DFT results

| crystal | space group | theory | remark | result |
|---|---|---|---|---|
| IrMn7 | Fm-3m | DFT-r2SCAN | doubtful: the cell isn't fully relaxed | theoretical band-gap energy 0.00 eV |
| trigonal ordered In0.75Ga0.25Te | P3m1 | r2SCAN+D4 | - | V/N 34.8 Å3/atom |